Formula; Symmetry; Case; Method; Remark; Result; expt.
Sn4SSe7; P3m1; -; rev-vdW-DF2; -; formation enthalpy -0.4 eV atom⁻¹; -
SrAl2B2O7; R32; at the lattice parameters of BaAl2B2O7; PBE0@PBE; -; theoretical energy band gap 7.0 eV; -
AuPb4; Ccce; +4.5% shear strain between [100] and [001]; LAK; -; D(E) averaged from about 0.2 eV below to about 0.2 eV above EF 0.469 states/eV per atom; -
2H-SiC; P63mc; -2% uniaxial strain along [1-100]; PBE; -; theoretical Eg (direct) 3.934 eV; unstrained SiC (3C, F-43m): smallest direct gap 6.0 eV (298 K)
Au3Ag3Sn2; Amm2; -3.6% biaxial strain in (001), no Poisson relaxation; PBE; -; "mean nearest-neighbour distance 2.871 Å; min. Au–1NN distance 2.881 Å; first-shell Au bond distance (max.) 3.013 Å"; -
AgNbO3; Fd-3m; -; PW91; doubtful; direction-averaged hole mass mh (harmonic mean) 1.030 m_0; -
Cd5Hg3Te8; Pm; -; LDA; -; "min. Hg–1NN distance 2.786 Å; first-shell Hg bond distance (max.) 2.800 Å"; -
Te2MoO9; P-3m1; -; SCAN; doubtful: it includes the strain energy of another functional's geometry; formation enthalpy -1.3 eV atom⁻¹; -
Cd4HgS5; Imm2; ε_biax = +1% in the (001) plane; PBEsol; -; CBM effective mass 0.08 m_0; -
CdZn5O6; Cm; -; HSE06; -; theoretical energy band gap 2.0 eV; -
FeMo2; P-3m1; P-3m1 order with 67% unlike pairs; PBE; -; magnetic moment per atom 0.7 μB per atom; -
Bi3AlN4; P-43m; -; PBE; -; lowest q = 0 optical phonon frequency ν_opt (minus sign if imaginary) -120.1 cm⁻¹; -
SnFCl; P4/nmm; -; HSE06@PBE; -; theoretical Eg (direct) 3.895 eV; -
TiWCr2C2; P4mm; -1.5% [110] uniaxial strain; PET-MAD-S 1.6 (machine-learned potential); -; cell volume per atom 11 A^3/atom; -
GeBi3SbS7; P3m1; -; BLYP; doubtful: it includes the strain energy of another functional's geometry; formation enthalpy -0.2 eV atom⁻¹; -
MoSe2; -; 2D form; LDA; -; direction-averaged hole mass mh (harmonic mean) 0.634 m_0; -
AgCrSeTe; R3m; -; PBEsol; without LO-TO splitting; ω_max(Γ) 255 cm⁻¹; -
Hf4TaC5; I4/mmm; -; LDA; -; formation enthalpy -1.0 eV atom⁻¹; -
Mg7SeSTe5; Cm; -; WC; -; CBM effective mass 0.19 m_0; -
HfGeSi4N8; R3m; -3% biaxial strain in the (10-10) plane, other dimensions held; r²SCAN; -; theoretical energy band gap 2.1 eV; -
Ir8Ge3Si; Pmm2; -; PBEsol; -; formation enthalpy -0.1 eV atom⁻¹; -
Pt3Se4Te2; -; 2D form; rev-vdW-DF2; doubtful; WF 5.0 eV; -
InAlN2; Pna21; -; PBEsol; -; formation enthalpy -0.8 eV atom⁻¹; -
Mo3WSi8; Immm; -; PBE; -; cell volume per atom 14 A^3/atom; -